{"formula": "HfO2", "sg": "Pca21", "case": "W on Hf's site, charge -3, spin 1/2, about C1 symmetry, nucleus: Hf with 7 O at 2.03 to 2.28 Å, 3.04 Å from the atom with the most spin", "xc": "HSE06", "remark": "hardly checked against measurements for such a metal; the electron may be partly the host's own; the isotropic part lacks core polarization", "isotropic hyperfine coupling constant of ¹⁷⁷Hf [MHz]": -11.5, "axial part (A∥ − A_iso)/2 of the ¹⁷⁷Hf hyperfine tensor [MHz]": 0.86}